First-principles data

Q: What does N12 give for AuInSn2 (P4/mmm)?
A: The lowest zone-centre optic mode frequency (negative when imaginary) is 44.25 cm^-1.

Task: estimate the LDA result for Se5S3 (P1).
Answer: lowest zone-centre optic mode frequency (negative when imaginary) 36.83 cm^-1

Q: What does PBEsol give for YScCdAg (F-43m)?
A: The lowest zone-centre optic mode frequency (negative when imaginary) is 65.93 cm^-1.

Q: What does r2SCAN+D3(BJ) give for NbF2Cl2 (P2/c) (P = 4.5 GPa)?
A: The lowest zone-centre optic mode frequency (negative when imaginary) is 68.31 cm^-1.

Task: estimate the SevenNet-l3i5 (machine-learned potential) result for CaCdPH (R-3m) (at the lattice parameters of CaZnPH).
Answer: lowest zone-centre optic mode frequency (negative when imaginary) 73.87 cm^-1

Task: estimate the PBEsol result for NiNbVO6 (P1).
Answer: lowest zone-centre optic mode frequency (negative when imaginary) 104.3 cm^-1

Task: estimate the SevenNet-0 (machine-learned potential) result for Y2H2O2SeS (Pm).
Answer: lowest zone-centre optic mode frequency (negative when imaginary) 48.10 cm^-1

Task: estimate the HSE06 result for Ti3PtN (Pm-3m).
Answer: lowest zone-centre optic mode frequency (negative when imaginary) 121.5 cm^-1